First-principles data

Within r²SCAN, BiAlF6 [R-3, no. 148] is found to have a valence-band separation Ev1 − Ev2 of 1.08 eV. Within r²SCAN, BaCuZnSn2 [I-4m2, no. 119] is found to have a plasma frequency of 4.48 eV, a root mean square (RMS) electron velocity on the Fermi surface of 7.33 ×10⁵ m/s, an electrical resistivity times electron MFP of 18.9 ×10⁻¹⁶ Ω m², a lowest plasma frequency ωp of 4.02 eV, a plasma frequency along the direction where it is highest of 4.69 eV and an electrical resistivity times electron mean free path (ρ·λ) for transport along the best axis of 17.9 ×10⁻¹⁶ Ω m². RhPSe [Pmn2_1, no. 31] was studied in r2SCAN with spin–orbit coupling, where its SOC-induced valence-band spin splitting equals 26 meV, its SOC-induced conduction-band spin splitting equals 0.00 meV and its conduction band spin splitting parameter αc equals 0.10 eV Å. Within r²SCAN, Sc3ZrAs4 [Cmmm, no. 65] is found to have a Bader volume averaged over Sc sites of 11.0 Å^3, a Bader volume averaged over Zr sites of 14.3 Å^3 and a Bader volume averaged over As sites of 28.9 Å^3. Fe2RuBr8 [C2/m, no. 12] was studied in r2SCAN+U+rVV10, where its electron density-of-states effective mass equals 7.5 m₀, its effective conduction band density of states (300 K) equals 5.2e+20 cm^-3, its energy distance to the next-lowest conduction band with the same spin orientation equals 0.26 eV, its hole eff. mass equals 4.3 m₀, its effective hole mass for density of states calculations equals 4.3 m₀ and its 300 K effective density of valence-band states NV equals 2.2e+20 cm^-3. Within HSE06, Ba2MgHfS5 [Cmc21] is found to have a computed smallest direct gap of 2.22 eV, a computed band gap including spin-orbit coupling of 2.09 eV and a computed minimum direct band gap with spin-orbit coupling of 2.20 eV. Within HSE06, K3PaPu2Te6 [C2/m, no. 12] is found to have a computed smallest direct gap of 0.46 eV. G-phase Hf6Co16Ge7 was studied in r²SCAN, where its stiffness matrix element C11 equals 336 GPa, its stiffness matrix element C12 equals 113 GPa and its stiffness matrix element C44 equals 105 GPa. Within r²SCAN, Fe3Co4 [R-3m, no. 166] is found to have a magnetisation μ0M of 2.35 T and a spin polarization of the density of states at the Fermi level of -44 %. In2CrF6 [P-1] was studied in r2SCAN+U, where its incompressibility equals 33 GPa. Within HSE06, CsPdPaSe3 [P2_1/m, no. 11] is found to have a computed smallest direct gap of 0.27 eV. Sr3Rh7Cu2 [R-3m] was studied in r²SCAN, where its EFG Vzz (Cu) equals -3.42 ×10²¹ V/m², its ηQ(Cu) equals 0.00, its Cu quadrupolar coupling constant CQ (absolute value) equals 18.2 MHz and its highest ν_NQR(Cu) equals 9.10 MHz. C11H6O3 [C2/c] was studied in r2SCAN+rVV10, where its n(C 2p) per atom summed over filled states equals 2.6, its occupied C 2p band center relative to the valence band maximum equals -5.20 eV, its n(H 1s) per atom summed over filled states equals 0.7, its occupied H 1s band center relative to the valence band maximum equals -6.10 eV, its n(O 2p) per atom summed over filled states equals 4.2 and its occupied O 2p band center relative to the valence band maximum equals -4.85 eV. Within r²SCAN, Ca3SbO6 [R-3, no. 148] is found to have a formation energy per atom of -2.53 eV/atom. Within r²SCAN, BiGaO3 [P4mm, no. 99] is found to have a band gap pressure coefficient of 6.5 meV/GPa, a computed bandgap volume deformation potential αV of -0.70 eV, a computed direct band gap deformation potential ∂Eg,dir/∂ln V of 0.80 eV and a B of 108 GPa. Within r²SCAN, ScBeB4 [Pbam] is found to have an EFG Vzz (Sc) of -0.68 ×10²¹ V/m², a ηQ(Sc) of 0.02, a Sc quadrupolar coupling constant CQ (absolute value) of 3.60 MHz, a highest ν_NQR(Sc) of 0.771 MHz, an EFG Vzz (Be) of -0.04 ×10²¹ V/m² and a ηQ(Be) of 0.61.